DFT results

Task: estimate the HSE result for intermetallic CdCuZn<sub>2</sub> (P4/mmm, no. 123) (remark: doubtful: it includes the strain energy of another functional's geometry).
Answer: ΔE<sub>f</sub> 0.00 eV atom⁻¹

Q: What does r2SCAN+rVV10 give for Ge4Si (C2/m) (remark: doubtful: it includes the strain energy of another functional's geometry)?
A: The ΔE<sub>f</sub> is 0.01 eV atom⁻¹.

Q: What does r²SCAN give for intermetallic NbRhAg<sub>2</sub> (P4/mmm, no. 123) (remark: doubtful: it includes the strain energy of another functional's geometry)?
A: The ΔE<sub>f</sub> is 0.20 eV atom⁻¹.

Q: What does MACE-MPA-0 (machine-learned potential) give for CsKSbH (P3m1, no. 156)?
A: The ΔE<sub>f</sub> is -0.31 eV atom⁻¹.

Task: estimate the optB86b-vdW result for InBPSb (R3m, no. 160) (remark: doubtful: it includes the strain energy of another functional's geometry).
Answer: ΔE<sub>f</sub> 0.25 eV atom⁻¹

Q: What does TM give for TiV<sub>2</sub>C<sub>2</sub> (titanium vanadium carbide) (R-3m, no. 166)?
A: The ΔE<sub>f</sub> is -0.72 eV atom⁻¹.

Q: What does HSE give for W4C3 (Cmmm) (remark: doubtful: it includes the strain energy of another functional's geometry)?
A: The ΔE<sub>f</sub> is 0.09 eV atom⁻¹.

Q: What does AM05 give for Al<sub>2</sub>NP (Pmn2<sub>1</sub>, no. 31) (remark: doubtful: it includes the strain energy of another functional's geometry)?
A: The ΔE<sub>f</sub> is -0.76 eV atom⁻¹.

Q: What does DFT-LDA give for ordered HgSe<sub>0.5</sub>Te<sub>0.5</sub> (P3m1, no. 156)?
A: The ΔE<sub>f</sub> is -0.14 eV atom⁻¹.

Q: What does r²SCAN give for Hg2Pb5S4Se3 (R3m)?
A: The ΔE<sub>f</sub> is -0.50 eV atom⁻¹.

Q: What does optB88-vdW give for Zr4InGa (C2/m)?
A: The ΔE<sub>f</sub> is -0.29 eV atom⁻¹.

Q: What does HSE give for ZrTi2O (Cmmm)?
A: The ΔE<sub>f</sub> is -1.51 eV atom⁻¹.

Task: estimate the GGA-PBEsol result for intermetallic NbRu<sub>3</sub> (I4/mmm, no. 139).
Answer: ΔE<sub>f</sub> -0.07 eV atom⁻¹

Q: What does PET-OMAD-S (machine-learned potential) give for GaSiCN (P3m1)?
A: The ΔE<sub>f</sub> is -0.48 eV atom⁻¹.

Task: estimate the r²SCAN result for Cs3KS2 (P-4m2).
Answer: ΔE<sub>f</sub> -1.23 eV atom⁻¹

Q: What does r²SCAN give for BeZn<sub>3</sub>SeTe<sub>2</sub>S (Pmm2, no. 25)?
A: The ΔE<sub>f</sub> is -0.69 eV atom⁻¹.

Task: estimate the DFT-LDA result for LiMgPtSb (lithium magnesium platinum antimonide) (F-43m, no. 216).
Answer: ΔE<sub>f</sub> -0.65 eV atom⁻¹

Q: What does revTPSS give for ordered Ga<sub>1.5</sub>Al<sub>0.5</sub>NSb (Cmm2, no. 35) (remark: doubtful: it includes the strain energy of another functional's geometry)?
A: The ΔE<sub>f</sub> is -0.01 eV atom⁻¹.

Task: estimate the vdW-DF3-opt2 result for Na<sub>4</sub>HCl<sub>2</sub>Br (P2/m, no. 10) (remark: doubtful: it includes the strain energy of another functional's geometry).
Answer: ΔE<sub>f</sub> -1.46 eV atom⁻¹

Q: What does SCAN give for intermetallic Ag<sub>4</sub>In (C2/m, no. 12) (remark: doubtful: it includes the strain energy of another functional's geometry)?
A: The ΔE<sub>f</sub> is -0.04 eV atom⁻¹.

Task: estimate the DFT-LDA result for TaNb3AsN3 (Pmm2) (remark: doubtful: it includes the strain energy of another functional's geometry).
Answer: ΔE<sub>f</sub> -1.09 eV atom⁻¹

Q: What does PET-MAD-S 1.6 (machine-learned potential) give for Sc2Ga3N5 (Imm2)?
A: The ΔE<sub>f</sub> is -1.11 eV atom⁻¹.

Q: What does MACE-MPA-0 (machine-learned potential) give for ordered Mg<sub>0.25</sub>Cd<sub>0.5</sub>Zn<sub>0.25</sub>Te (R3m, no. 160)?
A: The ΔE<sub>f</sub> is -0.58 eV atom⁻¹.

Q: What does r²SCAN give for LaMg6Al2 (P4/mmm)?
A: The ΔE<sub>f</sub> is -0.16 eV atom⁻¹.